{"formula": "orthorhombic AtBr₂Cl", "sg": "Cmc2₁", "xc": "LDA", "mean atomic volume [Å^3/atom]": 30.9}
{"formula": "La4AuAg2Ga", "sg": "R-3m", "xc": "r²SCAN", "mean atomic volume [Å^3/atom]": 27.3}
{"formula": "trigonal BiInAu₂Sn", "sg": "P3m1", "xc": "PBEsol", "mean atomic volume [Å^3/atom]": 27.5}
{"formula": "cubic ordered Ta₀.₇₅Nb₀.₂₅FeCoGa", "sg": "P4̄3m", "xc": "PBEsol", "mean atomic volume [Å^3/atom]": 12.6}
{"formula": "orthorhombic strontium orthogermanate", "sg": "Fddd", "xc": "r²SCAN", "mean atomic volume [Å^3/atom]": 16.0}
{"formula": "rhombohedral Ga₂AgAu₄La", "sg": "R3̄m", "xc": "PET-OMAD-S (machine-learned potential)", "mean atomic volume [Å^3/atom]": 19.5}
{"formula": "orthorhombic ordered Sn₁.₂₅Ge₀.₂₅Si₁.₅C", "sg": "Fmm2", "xc": "MACE-MPA-0 (machine-learned potential)", "remark": "doubtful: it relaxed to a cell whose proportions differ from the given one's by over 8%", "mean atomic volume [Å^3/atom]": 18.8}
{"formula": "tetragonal Co₃Fe₅", "sg": "I4/mmm", "xc": "PBEsol", "mean atomic volume [Å^3/atom]": 11.0}
{"formula": "monoclinic wolframite scandium niobate", "xc": "PBEsol", "mean atomic volume [Å^3/atom]": 11.5}
{"formula": "Cd2ZnSeTe2", "sg": "I-4m2", "xc": "PBEsol", "mean atomic volume [Å^3/atom]": 30.1}
{"formula": "monoclinic bismuth disulfide", "sg": "C2/m", "xc": "PET-OMAD-S+D3(BJ) (machine-learned potential)", "mean atomic volume [Å^3/atom]": 21.7}
{"formula": "monoclinic ordered Mg₀.₇₅Zn₀.₂₅LaSn", "sg": "C2/m", "xc": "PET-OMat-S (machine-learned potential)", "mean atomic volume [Å^3/atom]": 28.4}
{"formula": "orthorhombic NiFeCo₂", "sg": "Pmm2", "xc": "r²SCAN", "remark": "doubtful: this method may have relaxed the cell to another structure than the given one", "mean atomic volume [Å^3/atom]": 11.1}
{"formula": "tetragonal ordered Ba₀.₅Ca₀.₅Te", "sg": "P4/mmm", "xc": "r²SCAN", "mean atomic volume [Å^3/atom]": 38.9}
{"formula": "tetragonal Al₃Sc₅", "sg": "I4/mmm", "xc": "PET-OMat-S (machine-learned potential)", "mean atomic volume [Å^3/atom]": 20.7}
{"formula": "Ba2Sr2Se3Te", "sg": "Pmmm", "xc": "PBEsol", "mean atomic volume [Å^3/atom]": 34.4}